{"compound": "Zr4Co7Ge6", "space_group": "Im-3m, cubic", "system": "+2.4% biaxial strain in the (111) plane", "method": "r²SCAN", "density of states within about 0.4 eV of the Fermi energy [states/eV per atom]": 0.501}
{"compound": "Cr3SiO8", "space_group": "Pmmm, orthorhombic", "method": "LDA", "density of states within about 0.4 eV of the Fermi energy [states/eV per atom]": 0.371, "degree of spin polarisation around E_F [%]": 87.37, "highest spin moment of any atom [Bohr magnetons]": 2.029}
{"compound": "Zr4W3N7", "space_group": "C2/m, monoclinic", "method": "LDA", "density of states within about 0.4 eV of the Fermi energy [states/eV per atom]": 0.269}
{"compound": "VZr", "space_group": "Pm-3m", "system": "+1.2% uniaxial strain along [001]", "method": "GGA-PBE", "density of states within about 0.4 eV of the Fermi energy [states/eV per atom]": 1.131, "highest spin moment of any atom [Bohr magnetons]": 2.661}
{"compound": "Ru2Rh3CoAl6", "space_group": "Pmmm", "system": "-3% uniaxial strain along [001]", "method": "GGA-PBEsol", "density of states within about 0.4 eV of the Fermi energy [states/eV per atom]": 0.341}
{"compound": "HfTiVN3", "space_group": "P-3m1, trigonal", "system": "on the lattice of HfTiNbN3", "method": "optB88-vdW", "density of states within about 0.4 eV of the Fermi energy [states/eV per atom]": 0.599}
{"compound": "TaNbC2", "space_group": "P-6", "method": "GGA-PBEsol", "density of states within about 0.4 eV of the Fermi energy [states/eV per atom]": 0.583}
{"compound": "Ru6MoSi6", "space_group": "P6/mmm, hexagonal", "system": "on the lattice of Co6MoSi6", "method": "r2SCAN+rVV10", "remark": "doubtful: the average over energy may be far from the value at the Fermi level itself, and can even change the other way", "density of states within about 0.4 eV of the Fermi energy [states/eV per atom]": 0.594}
{"compound": "Mn4GeS8", "space_group": "F-43m, cubic", "method": "GGA-PBE", "density of states within about 0.4 eV of the Fermi energy [states/eV per atom]": 0.365, "degree of spin polarisation around E_F [%]": 24.65, "highest spin moment of any atom [Bohr magnetons]": 0.973}
{"compound": "manganese disulfide (MnS2)", "space_group": "Fd-3m, cubic", "system": "+1.5% uniaxial strain along [111]", "observed": "unstrained MnS2 (pyrite, Pa-3): ordered moment = 5 μB (for Mn)", "method": "WC", "density of states within about 0.4 eV of the Fermi energy [states/eV per atom]": 0.390, "degree of spin polarisation around E_F [%]": -10.51, "highest spin moment of any atom [Bohr magnetons]": 2.718}
{"compound": "Si11C", "space_group": "Pm, monoclinic", "system": "+1% biaxial strain in the (001) plane, other dimensions held", "method": "GGA-PBEsol", "density of states within about 0.4 eV of the Fermi energy [states/eV per atom]": 0.069}
{"compound": "MoSn3S8", "space_group": "R-3m, rhombohedral", "system": "+2% biaxial strain in the (0001) plane, other dimensions held", "method": "GGA-PBE", "density of states within about 0.4 eV of the Fermi energy [states/eV per atom]": 0.485, "E(ε) − E(0) [meV/atom]": 4.234, "half-trace of the in-plane stress tensor (compression negative) [GPa]": 1.389}
{"compound": "CuMnSb", "space_group": "I-4m2", "system": "+1% uniaxial strain along [110]", "observed": "unstrained CuMnSb (cubic, F-43m): ordered moment = 3.9 μB (for Mn, 4.2 K)", "method": "GGA-PBE", "density of states within about 0.4 eV of the Fermi energy [states/eV per atom]": 0.375, "highest spin moment of any atom [Bohr magnetons]": 3.943, "E(ε) − E(0) [meV/atom]": 0.215, "uniaxial stress (tension positive) [GPa]": 0.474}
{"compound": "Ti6AlSiC4", "space_group": "P-6m2", "method": "GGA-PBEsol", "density of states within about 0.4 eV of the Fermi energy [states/eV per atom]": 0.309}
{"compound": "KCoNiIn9", "space_group": "P-6m2, hexagonal", "system": "+2.4% biaxial strain in the (10-10) plane", "method": "TPSS", "remark": "doubtful: the k-mesh, or the interpolation on it, may be too coarse", "density of states within about 0.4 eV of the Fermi energy [states/eV per atom]": 0.346}
{"compound": "Ti7CN6", "space_group": "R-3m, rhombohedral", "system": "-3.6% uniaxial strain along [1-100], other dimensions held", "method": "r²SCAN", "density of states within about 0.4 eV of the Fermi energy [states/eV per atom]": 0.361, "E(ε) − E(0) [meV/atom]": 23.13, "uniaxial stress (tension positive) [GPa]": -22.28}